Calculated properties

r2SCAN+rVV10 run on (10-11)-oriented rhombohedral TlBS2 surface [R-3c] finished: IP = 5.3 eV